We ran rVV10 on the point defect Cl(Te) in Zr4S2Se5Te in P3m1, no. 156 (1 of 4 replaced) and found that its average DOS within approximately ±0.4 eV of the Fermi level is 0.267 states/eV per atom.
We ran r2SCAN on the neutral point defect V(Pt) (site 3 of 4) in Pt9Sn2Bi in P4/mmm, no. 123 (periodic cell with 24 atoms) and found that its average DOS within approximately ±0.4 eV of the Fermi level is 0.443 states/eV per atom.
We ran PBEsol on the point defect Ni(Rh) in RhPt2Zn in Cmmm, no. 65 (1 of 8 replaced) and found that its average DOS within approximately ±0.4 eV of the Fermi level is 0.754 states/eV per atom.
When Li3Ti4O8 in C2/m, no. 12 is calculated with r2SCAN, the average DOS within approximately ±0.4 eV of the Fermi level is 0.244 states/eV per atom.
When the point defect Ni(Co) in Sc2CoAl3 in P63/mmc, no. 194 (dopant: Ni, 16.7%) is calculated with HSE06, the average DOS within approximately ±0.4 eV of the Fermi level is 0.423 states/eV per atom.
We ran HSE06 on the point defect Sb(Si) (site 2 of 2) in Ti5Si4 in P41212, no. 92 (1 of 16 replaced) and found that its average DOS within approximately ±0.4 eV of the Fermi level is 0.425 states/eV per atom.
We ran LDA on the point defect Bi(As) in CaPd2PAs in I4mm, no. 107 (1 of 9 replaced) and found that its average DOS within approximately ±0.4 eV of the Fermi level is 0.413 states/eV per atom.
We ran r2SCAN on the neutral point defect S(Au) in AuCu2AlS4 in I-42m, no. 121 (periodic cell with 32 atoms) and found that its average DOS within approximately ±0.4 eV of the Fermi level is 0.592 states/eV per atom.
When hcp Cd in P63/mmc is calculated with r2SCAN, the average DOS within approximately ±0.4 eV of the Fermi level is 0.252 states/eV per atom.
We ran r²SCAN+D3(BJ) on a neutral Nb-on-V antisite in VNbO4 in P-6m2 (24-atom cell) and found that its average DOS within approximately ±0.4 eV of the Fermi level is 0.473 states/eV per atom, its near-E_F spin polarization is -10.71 %, its net spin magnetisation per cell is 3.733 Bohr magnetons and its largest local spin magnetic moment μ_spin is 1.079 Bohr magnetons.
We ran rMGGAC on the point defect Sb(Si) in Li4Pt3Si in R32, no. 155 (1 of 4 replaced) and found that its average DOS within approximately ±0.4 eV of the Fermi level is 0.262 states/eV per atom.
We ran r2SCAN on the point defect Pd(Cu) in Hf4CuP in P4/mcc, no. 124 (1 of 4 replaced) and found that its average DOS within approximately ±0.4 eV of the Fermi level is 0.740 states/eV per atom.
When the neutral point defect V(Ti) (6-fold site) in Ti3ZnC2 MAX phase (periodic cell with 48 atoms) is calculated with HISS, the average DOS within approximately ±0.4 eV of the Fermi level is 0.336 states/eV per atom.
We ran r2SCAN on the neutral point defect V(Ge) in Y2Zn3Ge in Fmmm, no. 69 (periodic cell with 36 atoms) and found that its average DOS within approximately ±0.4 eV of the Fermi level is 0.533 states/eV per atom.
When Hf2Mo3Si in P63/mmc is calculated with OFR2, the average DOS within approximately ±0.4 eV of the Fermi level is 0.716 states/eV per atom.
We ran r2SCAN on the neutral point defect V(Mg) in MgRuCo2C in P4/mmm, no. 123 (periodic cell with 30 atoms) and found that its average DOS within approximately ±0.4 eV of the Fermi level is 0.603 states/eV per atom, its near-E_F spin polarization is -51.55 %, its net spin magnetisation per cell is 15.5 Bohr magnetons and its largest local spin magnetic moment μ_spin is 1.489 Bohr magnetons.